CoNi3Si8 (space group C2/m) | r²SCAN | electronic DOS in a window of about ±0.4 eV centered on the Fermi energy 0.162 states/eV per atom
monoclinic CsO3Cl (space group P21/m) | TPSS (remark: doubtful: it includes the strain energy of another functional's geometry) | E_f -0.68 eV atom⁻¹; vs experimental value: CsO3Cl (R3m): formation enthalpy -395.8 kJ/mol (single crystal, 298 K)
Ge5SiC2 (space group R3m), +2% biaxial strain in the (0001) plane | GGA-PBE | electronic DOS in a window of about ±0.2 eV centered on the Fermi energy 0.057 states/eV per atom | strain energy 8.058 meV atom⁻¹ | average in-plane normal stress (+ tensile, − compressive) 3.637 GPa
trigonal Zn8S7Se (space group P3m1) | mBJ | conduction-band effective mass 0.27 m_0
hexagonal CsInO2 (space group P63/mmc), 8 GPa | GGA-PBE | conduction-band effective mass 0.30 m_0
Y2GaAlO6 (space group P-6m2) | HSEsol | computed min. direct gap 4.937 eV
trigonal Nb5TiN6 (space group P-3m1) | SevenNet-l3i5 (machine-learned potential) | single-crystal elastic constant C44 113.8 GPa
MoReSe4, freestanding sheet, uniaxial strain of +0.75% parallel to the shortest primitive vector | rev-vdW-DF2 | work function 4.47 eV
Cs3LiCrO4 (space group C2/c) | PBE+U | largest on-site spin moment 2.160 μB
monoclinic SnGeC2 (space group Cm), +1% (001) biaxial strain, out-of-plane dimension fixed | HSE06@PBE | computed min. direct gap 2.645 eV
orthorhombic KLaZr2O6 (space group Amm2) | r²SCAN | harmonic average of the effective mass of holes over crystal directions 1.459 m_0
VSnSe4, freestanding sheet, uniaxial strain of -2% parallel to the shortest primitive vector | GGA-PBE | total magnetic moment per atom 0.03 μ_B/atom
orthorhombic Mn4InAlB4 (space group Cmmm) | PET-OMat-S (machine-learned potential) (remark: doubtful: it relaxed to a cell whose proportions differ from the given one's by over 8%) | E_f -0.31 eV atom⁻¹
monoclinic GeSiN2O (space group Cm) | GGA-PBE | computed band-gap energy 3.83 eV
tetragonal Na2CdSnSe4 (space group I-42m), fixed Na2CdSnTe4 cell | GGA-PBEsol | computed min. direct gap 1.284 eV
cubic iron monosilicide (space group Fm-3m) | MACE-MPA-0 (machine-learned potential) (remark: not the ground state) | ΔE relative to P213 723.6 meV atom⁻¹
orthorhombic AgCuHgI4 (space group P222), +2.4% (100) biaxial strain, out-of-plane dimension fixed | SevenNet-l3i5 (machine-learned potential) | min. optical phonon freq. at Γ (imag. as negative) 28.52 1/cm
rhombohedral PbZnSe2 (space group R-3m), 1 GPa | r²SCAN | lattice constant a 4.003 Å | lattice parameter c 20.20 Å | mass density 7.649 g/cm³ | average nearest-neighbor distance 2.785 Å | average Zn-site bond length (6 nearest neighbors) 2.700 Å
tetragonal Y2SiWO8 (space group I-4), +0.5% [001] uniaxial strain | HSE06@PBE | computed band-gap energy 4.73 eV
hexagonal Na6CO (space group P-6m2) | MACE-MPA-0 (machine-learned potential) (remark: without LO-TO splitting) | highest optical phonon frequency at Γ 299 1/cm
ScZnInO4 (space group R3m), +1.5% biaxial strain in the (0001) plane | PBEsol0 | computed band-gap energy 3.98 eV
monoclinic Hf6CN3 (space group Pm), -0.75% (100) biaxial strain | r²SCAN | mean atomic volume 13.8 Å³ per atom
CdI2-type germanium(IV) selenide, fixed SnSe2 cell | LDA | average electron speed at the Fermi level 3.199 10⁵ m/s
tetragonal CuFeOTe (space group P4/nmm), +2.4% (001) biaxial strain | rev-vdW-DF2 | lattice constant a 3.972 Å | lattice parameter c 9.416 Å | mass density 5.879 g/cm³ | average nearest-neighbor distance 2.310 Å | shortest Cu nearest-neighbour distance 2.624 Å | d_max from Cu to its first coordination shell 2.809 Å